First-principles data

Formula & System & Method & Remark & Infrared band strength per cell for out-of-plane polarisation [km/mol] \\
\hline
amorphous SiO2 with 4.1 OH per nm² & band of the scissor of CH2 bonded to two C (one mode per cell) at the reacting site before the step O-H* + O-Ru(EtCp)* → (O)2Ru* + EtCpH (earlier: Ru(EtCp)(dmpd) binds at O-H and loses dmpd as Hdmpd; dmpd = 2,4-dimethylpentadienyl), 1.5 nm² cell & rev-vdW-DF2 & not checked against measurements; one small patch, and a learned potential made the glass & 2.0 \\